Computed values

- CaRh2PdGa4 (R-3m): r2SCAN meta-GGA electronic density of states at the Fermi level N(EF) 0.44 per eV per atom
- Rh2NiBa2 (Immm, No. 71): r2SCAN meta-GGA electronic density of states at the Fermi level N(EF) 0.57 per eV per atom
- V6SnGe (Amm2): r2SCAN meta-GGA electronic density of states at the Fermi level N(EF) 0.73 per eV per atom
- BaMg11Au (C2/m): r2SCAN meta-GGA electronic density of states at the Fermi level N(EF) 0.45 per eV per atom
- Ga4AuAg3La2 (P-4m2, No. 115): r2SCAN meta-GGA electronic density of states at the Fermi level N(EF) 0.59 per eV per atom
- RuMgSr2O6 (Fm-3m, No. 225): r2SCAN meta-GGA electronic density of states at the Fermi level N(EF) 0.33 per eV per atom
- InAu8Ag4 (Pmm2, No. 25): r2SCAN meta-GGA electronic density of states at the Fermi level N(EF) 0.27 per eV per atom
- CaPd4Si4 (P42/nmc): r2SCAN meta-GGA electronic density of states at the Fermi level N(EF) 0.30 per eV per atom
- ordered Hf0.2Zr0.8Co (P4/mmm, No. 123): r2SCAN meta-GGA electronic density of states at the Fermi level N(EF) 0.50 per eV per atom
- Sn2GaSr (C2/c, No. 15): r2SCAN meta-GGA electronic density of states at the Fermi level N(EF) 0.44 per eV per atom
- GaZn2Ba6 (Immm, No. 71): r2SCAN meta-GGA electronic density of states at the Fermi level N(EF) 0.83 per eV per atom
- ScGe3 (Cmcm): r2SCAN meta-GGA electronic density of states at the Fermi level N(EF) 0.31 per eV per atom